At the DFT-PBE level, V substituting for Ti in Hf2TiC3 [P2/m] (1 in 4) (remark: doubtful: it includes the strain energy of another functional's geometry) shows a ΔE_sub of 1.21 eV.